DFT results

Within DFT-PBE, Ga₃AlAs₂Bi₂ (010) (Cm) (thickness t = 6.5 Å) is found to have a surface energy per unit area of 0.42 J/m^2.
hexagonal GeO₂ (0001) (thickness t = 9.5 Å) was studied in MACE-MPA-0 (machine-learned potential), where its surface energy per unit area equals 0.49 J/m^2.
Within PET-OMat-S (machine-learned potential), Mo₃CrN₄ (112̄0) (P6̄m2) (thickness t = 4.2 Å) is found to have a surface energy per unit area of 2.13 J/m^2.
Ti₃CN₂ (101̄0) (P3̄m1) (thickness t = 10.5 Å) was studied in DFT-PBE, where its surface energy per unit area equals 2.95 J/m^2.
BeZn₂S₃ (112̄0) (P3m1) (thickness t = 7.3 Å) was studied in DFT (r2SCAN), where its surface energy per unit area equals 0.49 J/m^2.
Within DFT-PBEsol, GaAlWO₆ (100) (P4̄2₁m) (thickness t = 4.6 Å) (remark: doubtful: it includes the strain energy of another functional's geometry) is found to have a surface energy per unit area of 1.24 J/m^2.
Co₃B (001) (Pnma) (thickness t = 8.7 Å) was studied in DFT-PBEsol, where its surface energy per unit area equals 3.06 J/m^2.
PdNiGe₂ (100) (Pmn2₁) (thickness t = 7.0 Å) was studied in DFT (r2SCAN), where its surface energy per unit area equals 1.35 J/m^2.